| Compound | Symmetry | Case | Method | Remark | m_e* [m_e] |
|---|---|---|---|---|---|
| Ba3Ti2O7 | I4/mmm | - | optB86b-vdW+U | - | 0.70 |
| LiZrIrSn | F-43m | - | MS2 | - | 0.56 |
| RbCdIrBrCl5 | P1, no. 1 | - | TM | - | 2.27 |
| CdHg2MgS4 | Cm | - | r2SCAN+rVV10 | - | 0.13 |
| Sn4S6TeSe | P3m1, no. 156 | - | r2SCAN+D3(BJ) | - | 0.42 |
| TlHSnF6 | P1 | - | DFT (r2SCAN) | - | 0.78 |
| Sr6Al4As5P3 | P1 | - | MS-B86bl | - | 0.68 |
| Sr4O2IBr3 | Cm, no. 8 | - | r2SCAN+D3(BJ) | - | 0.35 |
| SrN3F | P21/m, no. 11 | - | vdW-DF-cx | - | 1.49 |
| KCaI2Br | Cmcm | - | DFT (PBEsol) | - | 0.62 |
| CuAgB2S4 | I-4, no. 82 | - | DFT (LDA) | - | 0.55 |
| SrCa2S3 | P-3m1, no. 164 | - | DFT (PBEsol) | - | 0.40 |
| BaSrCl4 | P4/nmm, no. 129 | 2/2 superlattice | DFT (r2SCAN) | doubtful | 0.48 |
| Rb3TaTeSePo2 | Cm, no. 8 | - | MVS | - | 1.02 |
| Zn3TeN4 | I-42m, no. 121 | - | r2SCAN+D3(BJ)+SOC | - | 0.11 |
| HfTi2SiO8 | Imm2, no. 44 | - | DFT (PBEsol) | - | 1.61 |
| HgCd3SSe3 | Cm | - | DFT (r2SCAN) | - | 0.07 |
| Cs2HgGeSe4 | I-42m, no. 121 | - | DFT (r2SCAN) | doubtful | 0.53 |
| BeZnSi2Sb4 | I-4, no. 82 | - | WC | - | 0.37 |
| Pb4CdSTe4 | R-3m | - | DFT (PBEsol) | doubtful | 0.17 |
| CsLaSeTe | R3m, no. 160 | - | hybrid DFT (HSE06) | - | 0.51 |
| MgGeTeO6 | P312, no. 149 | - | DFT (r2SCAN) | - | 0.38 |
| KNa2AuS2 | Pnnm, no. 58 | - | hybrid DFT (HSE06) | - | 0.78 |
| ScBiV2O8 | I-4m2, no. 119 | - | DFT (PBEsol) | - | 1.30 |